Calculated properties

crystal; space group; case; theory; remark; defect formation enthalpy ΔH_f [eV]
ordered Sn0.0625Ge0.0625Si0.875; Cm; neutral vacant Si site (site 13 of 14), 48-atom supercell, elemental reference states; GGA-PBEsol; doubtful; 2.99
AuRu2La5; Fmmm; neutral vacant Au site, 32-atom supercell, elemental reference states; r²SCAN; -; 2.35
Zn5MgSe2Te4; P3m1; neutral interstitial Se, 36-atom supercell, elemental reference states; PET-OMat-S (machine-learned potential); -; 1.09
Mo2Ta3; P4/mmm; neutral O in an interstitial position, in the tantalum-rich limit, using a cell of 40 atoms; r²SCAN; -; -3.17
Ni3RuSi8; Fmmm; neutral vacant Si site (site 1 of 2), 24-atom supercell, elemental reference states; LDA; doubtful: it includes the strain energy of another functional's geometry; 2.26
Al3FeLa3Si2; P31m; neutral vacant La site, 27-atom supercell, elemental reference states; HSE; doubtful: it includes the strain energy of another functional's geometry; -0.17
ordered Li2MgSi0.5Ge0.5; Cmm2; neutral F in an interstitial position, 32-atom supercell, elemental reference states; GGA-PBEsol; -; -3.60
Mo5WTa; I4mm; neutral vacant Mo site (site 5 of 5), 35-atom supercell, elemental reference states; r2SCAN+SOC; doubtful: it includes the strain energy of another functional's geometry; 3.74
HfPdZn4; P4/mmm; neutral Zn vacancy (13-fold site), 24-atom cell, from the pure elements; WC; doubtful: it includes the strain energy of another functional's geometry; 1.74
YPt6B2; P6/mmm; neutral Y vacancy, 54-atom cell, from the pure elements; HSE; doubtful: it includes the strain energy of another functional's geometry; 5.74
AlTi2C; R3m; neutral Al on the Ti site (site 1 of 2), 64-atom supercell, elemental reference states; r²SCAN; -; 1.88
Sn3Ge2Si7; Cm; neutral vacant Sn site (next to 1 Ge, 1 Si and 2 Sn), 36-atom supercell, elemental reference states; HSE; doubtful: it includes the strain energy of another functional's geometry; 1.30
HfV2P; Cmcm; neutral P vacancy, 24-atom cell, from the pure elements; HSE; doubtful: it includes the strain energy of another functional's geometry; 5.89
GaNiNb4; P4/mcc; neutral vacant Nb site, 24-atom supercell, elemental reference states; PET-MAD-S 1.6 (machine-learned potential); -; 3.25
Sb2SSeTe; P1; neutral vacant Te site (site 1 of 3), 30-atom supercell, elemental reference states; PBEsol+D3(BJ); doubtful: it includes the strain energy of another functional's geometry; 1.71
PtTaTe5; P2_1/m; neutral interstitial Ta, 28-atom supercell, elemental reference states; HSE06+D3(BJ); doubtful: it includes the strain energy of another functional's geometry; 1.91
RhFe7; R-3m; neutral vacant Fe site (next to 13 Fe and 1 Rh), in the iron-rich limit, using a cell of 32 atoms; MACE-MPA-0 (machine-learned potential); -; 2.03
Al11FeLa; P-1; neutral vacant Al site (next to 8 Al and 1 Fe), 26-atom supercell, elemental reference states; r²SCAN; -; 0.83
In2Cu2NiRhZr2; P-4m2; neutral vacant Zr site, 32-atom supercell, elemental reference states; SevenNet-l3i5 (machine-learned potential); -; 1.48
Ga4Rh3IrLa2; P-4m2; neutral vacant Ga site (next to 1 Ga, 2 Ir and 2 Rh), 30-atom supercell, elemental reference states; r²SCAN; doubtful; 2.55
SnTi2PbO6; Amm2; neutral H in an interstitial position, 30-atom supercell, elemental reference states; PET-OMat-S (machine-learned potential); -; 0.86
NiCoFeB3; Cm; neutral vacant B site (site 4 of 6), 36-atom supercell, elemental reference states; GGA-PBEsol; -; 0.96
RuTiZr2N4; P2_1/m; neutral vacant Zr site (site 2 of 2), 32-atom supercell, elemental reference states; r2SCAN+rVV10; doubtful: it includes the strain energy of another functional's geometry; 3.74
Ti3Al; P63/mmc; neutral N interstitial, 24-atom cell, Al-rich; TPSS; doubtful: it includes the strain energy of another functional's geometry; -3.74